Simulation summary

HSE gives the complex formed by a N-for-O substitution and the Mg vacancy in periclase (magnesium oxide) (charge -1, spin 1, about C2v symmetry, nucleus: Mg with 5 O at 2.03 to 2.15 Å and 1 N at 2.19 Å, 2.19 Å from the atom with the most spin, mean of 4 alike) (remark: the isotropic part lacks core polarization) a ²⁵Mg isotropic hyperfine coupling constant of 1.47 MHz and a b(²⁵Mg) = (A∥ − a)/2 of -0.56 MHz.